rev-vdW-DF2 run on SiH₃(ads) on Si-terminated MoSi₂(112), tetragonal phase (remark: this method missed its lab check) finished: ΔEf [SiH₄(g)/H₂(g) reference] = -0.78 eV
r2SCAN + transition-state theory run on H interstitial in amorphous In-Ga-Zn-O (In:Ga:Zn = 1:3:6), sample #4, 154 atoms (remark: a learned potential made the glass; not checked against measurements) finished: H/D isotope effect on diffusivity (DH/DD) at 100 °C = 1.3, H/D isotope effect on diffusivity (DH/DD) at 200 °C = 1.4, H/D isotope effect on diffusivity (DH/DD) at 300 °C = 1.4, H/D isotope effect on diffusivity (DH/DD) at 400 °C = 1.4
scalar-relativistic r2SCAN run on isolated neutral Ge–Xe atom pair, sign convention: + for a positive Xe end, state: lowest found finished: electric dipole moment μ(r = 0.7 Å) = 0.81 D, electric dipole moment μ(r = 0.8 Å) = 0.78 D, electric dipole moment μ(r = 0.9 Å) = 1.61 D, electric dipole moment μ(r = 1 Å) = 2.37 D, electric dipole moment μ(r = 1.1 Å) = 2.90 D, electric dipole moment μ(r = 1.2 Å) = 3.24 D
LAK on r2SCAN geometries run on am-InGaZnO₄, O atom (bonded to 3 Ga; 3.03 Å from the defect) at interstitial H (charge -1; as H on metal; nearest metals Ga at 1.6 Å, Zn at 1.7 Å, In at 2.9 Å, Zn at 3.0 Å and Zn at 3.5 Å) (remark: such values missed their lab check; a learned potential made the glass; usually not the lowest form at this charge; includes a lasting rearrangement of the glass) finished: ¹⁷O NMR quadrupolar coupling parameter C_Q = 4.51 MHz
PBE0-D3(BJ)//ωB97X-D3(BJ) run on intermediate of the gas-phase ligand exchange Pt(CH3)2(cod) + Si2H6 → PtH(CH3)(cod) + CH3SiH2SiH3, singlet, whose only reacting bonds are the old Pt-C and the new Pt-H; cod: 1,5-cyclooctadiene (remark: not checked against measurements) finished: H(298 K) − ΣH(free reactants, 298 K) = -0.6 kJ/mol
PBEsol ΔSCF on r2SCAN+rVV10 geometries run on hydroxylated α-cristobalite SiO₂(101) (single silanols, 4.9 OH/nm²), O atom (bonded to C and Sn; accepting an H bond from O; one of 4 alike) of intact adsorbed Sn(OMe)4, coverage = 0.61/nm2 (remark: not checked against measurements) finished: core-level O 1s binding-energy shift (relative to O bonded to C and Sn in gaseous Sn(OMe)4) = -0.45 eV
r2SCAN ΔSCF run on AlN, magnesium substituting for aluminum paired with a nitrogen monovacancy (Mg_Al–V_N), charge +2, atom: N with 3 Al at 1.83 to 1.88 Å and 1 Mg at 1.98 Å, 2.0 Å from the defect (remark: such values missed their lab check) finished: binding-energy shift of the N 1s photoemission peak from its position in the defect-free material = 0.32 eV, N 1s initial-state CLS vs. defect-free bulk = 0.44 eV, core-hole screening component of the nitrogen 1s XPS chemical shift vs. the defect-free crystal = -0.12 eV
transition-state theory on optB88-vdW//r2SCAN+rVV10 run on clean W(110), reaction [C4H10N]* + MoCl5 → Cl* + [C4H10N]MoCl4* at a full inhibitor layer of butylamine (bound by BuNH2 → C4H10N* + ½ H2; 6.1 per nm²), less one molecule per cell,, A = 1.48 nm², P = 10 Pa (remark: not checked against measurements; from a constrained structure, not a true saddle; the adsorbed precursor is ionized, so this holds only at about one per cell; the rate leaves out the wait in a deeper state, so may be far too fast; the top may be a constrained point on the way into the layer; with estimated vibrations) finished: Arrhenius activation energy of the reaction from the adsorbed state at 400 °C = 0.90 eV, base-10 logarithm of the unimolecular rate constant from the adsorbed state in s⁻¹ at 400 °C = 5.4